| compound | space group | case | method | out-of-plane strain normal to (001) [%] |
|---|---|---|---|---|
| Nb3Si | I-4 | -0.75% biaxial strain in the (001) plane | PBE | 0.672 |